Computed values

Y2Co4In3 (P-3m1) by r2SCAN meta-GGA -> DOS near E$_F$ (about ±0.2 eV) 0.764 states/eV per atom, spin polarisation of the electronic states near the Fermi level -34.96 %, largest single-site spin moment (m$_{max}$) 1.576 Bohr magnetons